Compound	System	Method	Remark	In 3d5/2 binding energy (referenced to the vacuum level of the adsorbate-free surface, calibrated to one measured line) [eV]
hydroxylated (111) surface of bixbyite-type In2O3 with a bridging OH coverage of 3.4 nm⁻²	surface In atom (bonded to 5 O, and to O of the adsorbate; 1.4 Å below the adsorbate-free surface's top heavy atom) beside reacted acetylacetone (enol) (split into C5H7O2 (on In) and H (on O)), coverage = 0.56/nm2	r2SCAN ΔSCF on r2SCAN+rVV10 geometries	its calibration, in a metal, may not carry over; other products may be lower	448.36